| Compound | Case | Theory | Remark | Binding energy offset of the aluminum 2p3/2 photoemission peak from the substrate's own peak [eV] |
|---|---|---|---|---|
| hydroxylated (1-102)-oriented α-Al2O3 slab with 4.1 singly coordinated and 4.1 bridging OH groups per nm² | surface Al atom (bonded to 5 O, and to Cl of the adsorbate; 1.6 Å below the adsorbate-free surface's top heavy atom) beside reacted HCl (split into Cl (on Al) and H (on O)), areal coverage of 0.82 per square nanometer | PBEsol ΔSCF on r2SCAN+rVV10 geometries | its lab check passed, but had no case like this; other products may be lower | 0.42 |
| clean AlN(10-10) | surface Al atom (bonded to 3 N, and to N of the adsorbate; level with the adsorbate-free surface's top heavy atom; Al-N 1.80 to 1.89 Å, Al-adsorbate N 2.00 Å; one of 3 alike) beside reacted Ta(NMe2)5 (split into C8H24N4Ta (on Al and N) and C2H6N (on Al)), areal coverage of 0.59 per square nanometer | HSE06 ΔSCF on r2SCAN+rVV10 geometries | its lab check passed, but had no case like this; other products may be lower | 0.19 |